{"formula": "InNSn₃", "sg": "Pm3̄m, #221", "xc": "PBEsol", "density of states within about 0.2 eV of the Fermi energy [states/eV per atom]": 0.506}
{"formula": "V3Co7", "sg": "C2/m", "case": "-1% biaxial strain in the (100) plane", "xc": "SCAN+rVV10", "density of states within about 0.2 eV of the Fermi energy [states/eV per atom]": 0.817}